Computed values

Zn3PbCd6S2Te8 [P1] / DFT-HSE06 / computed energy gap: 1.38 eV